[HSE06] Ti5VC3N3 (#6), neutral carbon monovacancy (v(C)) (next to 5 Ti and 1 V), cell size N_atoms = 24: electronic density of states near the Fermi level (within about 0.4 eV) = 0.333 states/eV per atom
[GGA-PBEsol] Ta2MoPd (#123), tungsten substitutional on molybdenum (W(Mo)), sublattice concentration 1/8: electronic density of states near the Fermi level (within about 0.4 eV) = 0.803 states/eV per atom
[LDA] Pd7SnP2Te2 (#139): electronic density of states near the Fermi level (within about 0.4 eV) = 0.397 states/eV per atom
[GAM] NaHf2ZrO6 (#8): electronic density of states near the Fermi level (within about 0.4 eV) = 0.287 states/eV per atom
[r2SCAN+rVV10] MgZr3Ni8 (#8), neutral magnesium on the zirconium site (Mg(Zr)) (next to 1 Mg, 12 Ni and 3 Zr), cell size N_atoms = 36: electronic density of states near the Fermi level (within about 0.4 eV) = 0.760 states/eV per atom
[HSE06] Ta3Cu (#223), niobium substitutional on tantalum (Nb(Ta)), sublattice concentration 1/24: electronic density of states near the Fermi level (within about 0.4 eV) = 0.966 states/eV per atom
[GGA-PBEsol] ZrGa2Al (#119), neutral zirconium on the aluminum site (Zr(Al)), cell size N_atoms = 36: electronic density of states near the Fermi level (within about 0.4 eV) = 0.349 states/eV per atom
[HSE06+D3(BJ)] Hf3Ti2Se9Te (#156), tantalum substitutional on hafnium (Ta(Hf)) (site 1 of 3), sublattice concentration 1/9: electronic density of states near the Fermi level (within about 0.4 eV) = 0.214 states/eV per atom
[HSE12s] HfNb5Pd4Al6 (#38): electronic density of states near the Fermi level (within about 0.4 eV) = 0.407 states/eV per atom, enthalpy of mixing ΔH_mix from the P-62m end members Hf3Pd2Al3 and Nb3Pd2Al3 = 4.889 meV per atom
[r2SCAN+rVV10] ZrNbNiP (#11), neutral zirconium monovacancy (V(Zr)), cell size N_atoms = 32: electronic density of states near the Fermi level (within about 0.4 eV) = 0.719 states/eV per atom
[optB88-vdW] Pd5Au2Ag (Pbam): electronic density of states near the Fermi level (within about 0.4 eV) = 1.111 states/eV per atom
[HSE06] Ta7NbN4 (#156): electronic density of states near the Fermi level (within about 0.4 eV) = 0.350 states/eV per atom